Computed values

- LaCuSO (space group R3m): optB88-vdW (remark: doubtful: it includes the strain energy of another functional's geometry) mixing energy relative to LaCuO2 and LaCuS2 in the R-3m structure 36.30 meV atom⁻¹